Computed values

NaMnVO4 (space group Pnma) by r²SCAN+U -> net magnetic moment 0.0 μB/atom
monoclinic silver(II) fluorosulfate (space group P21/c) by r2SCAN -> net magnetic moment 0.1 μB/atom
triclinic V7S8 (space group P-1) by r2SCAN -> net magnetic moment 0.2 μB/atom
monoclinic V3CaO8 (space group C2/m) by r²SCAN+U -> net magnetic moment 0.1 μB/atom
cubic barium iron tantalate (space group Fm-3m) by r²SCAN+U -> net magnetic moment 0.0 μB/atom
Gd2IrO6 (space group P212121) by r2SCAN -> net magnetic moment 0.0 μB/atom
ScNb2O6 (space group P21/c) by r2SCAN -> net magnetic moment 0.1 μB/atom
tetragonal europium fluorochloride (space group P4/nmm) by r2SCAN -> net magnetic moment 2.3 μB/atom
monoclinic RuMgLaSrO6 (space group Pc) by r2SCAN -> net magnetic moment 0.0 μB/atom
triclinic GdNaCl4 (space group P-1) by r²SCAN+rVV10 -> net magnetic moment 0.0 μB/atom
orthorhombic FeRbS2 (space group Immm) by r²SCAN+rVV10 -> net magnetic moment 0.0 μB/atom
triclinic Sn2CrBaF8 (space group P-1) by r²SCAN+U+rVV10 -> net magnetic moment 0.0 μB/atom